First-principles data

According to r2SCAN, Ge9Li4O20 [C2, no. 5] has a volume of 11.2 Å³ per atom.